r2SCAN+rVV10 run on AlBN2 [Pc], (010) surface, 16.9 Å film finished: conduction band minimum below the vacuum level = 1.87 eV
r2SCAN+rVV10 run on MgY2GeO6 [R-3], (11-20) facet, slab thickness = 8.1 Å finished: conduction band minimum below the vacuum level = 2.71 eV
DFT-r2SCAN run on PbFCl-type cerium oxychloride [P4/nmm], (100) facet, slab thickness = 4.0 Å finished: conduction band minimum below the vacuum level = 2.98 eV
GAM run on MnPt3O8 [R-3m], two-dimensional (2D) nanosheet, 2 ML (remark: not the ground state) finished: conduction band minimum below the vacuum level = 6.01 eV
MS-PBEl run on bismuth selenide [R-3c], (0001) facet, slab thickness = 13.0 Å finished: conduction band minimum below the vacuum level = 3.78 eV
DFT-HSE06 run on YInSe3 [R3c], (11-20) facet, slab thickness = 3.5 Å finished: conduction band minimum below the vacuum level = 3.56 eV
WC run on CsPdCl3 [Ibam], (110) facet, slab thickness = 8.3 Å finished: conduction band minimum below the vacuum level = 4.20 eV
DFT (LDA) run on Li2BaSiTe4 [I-42m], (100) facet, slab thickness = 7.5 Å finished: conduction band minimum below the vacuum level = 4.11 eV
DFT-PBEsol run on Al5P4As [Cm], (010) surface, 7.8 Å film finished: conduction band minimum below the vacuum level = 4.46 eV
DFT-r2SCAN run on Cs2Cu2SSe [Amm2], (010) facet, slab thickness = 8.0 Å finished: conduction band minimum below the vacuum level = 2.15 eV
vdW-DF3-opt1 run on Ba2PtAs2 [C2/m], (010) facet, slab thickness = 4.3 Å finished: conduction band minimum below the vacuum level = 2.49 eV
DFT-HSE06 run on In2NAs [Pmc21], (110) facet, slab thickness = 16.9 Å finished: conduction band minimum below the vacuum level = 4.70 eV
HSE06+D3 run on Ge2PtSe2Te2 [C2/m], two-dimensional (2D) nanosheet, layer count 1 finished: conduction band minimum below the vacuum level = 4.54 eV
mTASK run on BiSb3S3Te3 [Pm], two-dimensional (2D) nanosheet, layer count 1 (remark: doubtful) finished: conduction band minimum below the vacuum level = 3.61 eV
PBEsol+D3(BJ) run on K4AgCl5 [I4], (100) facet, slab thickness = 14.3 Å finished: conduction band minimum below the vacuum level = 2.22 eV
HSE12 run on InAlAsSb [Pmn21], (100) facet, slab thickness = 15.1 Å finished: conduction band minimum below the vacuum level = 3.65 eV
DFT-HSE06 run on BaAsF [C2/m], (010) facet, slab thickness = 8.9 Å finished: conduction band minimum below the vacuum level = 1.96 eV
r2SCAN+D3(BJ) run on RaGa2Br6 [R3], two-dimensional (2D) nanosheet, 2 ML (remark: doubtful) finished: conduction band minimum below the vacuum level = 3.27 eV
DFT-HSE06 run on Sc2PBi [P63/mmc], (11-20) surface, 3.8 Å film finished: conduction band minimum below the vacuum level = 4.44 eV
r2SCAN+rVV10 run on MoTlOI4 [C2], two-dimensional (2D) nanosheet, layer count 1 (remark: not the ground state) finished: conduction band minimum below the vacuum level = 5.17 eV
r2SCAN+rVV10 run on Ra2PbTeO6 [Fm-3m], (110) facet, slab thickness = 9.2 Å finished: conduction band minimum below the vacuum level = 3.67 eV
DFT-HSE06 run on Sr2GaNbO6 [I4/m], (100) surface, 5.5 Å film finished: conduction band minimum below the vacuum level = 1.23 eV
r2SCAN+D3(BJ)-ATM run on In5GaSe3S3 [Cm], two-dimensional (2D) nanosheet, layer count 1 finished: conduction band minimum below the vacuum level = 4.29 eV
TASK run on NaBeSb [P63/mmc], (11-20) facet, slab thickness = 6.2 Å finished: conduction band minimum below the vacuum level = 2.83 eV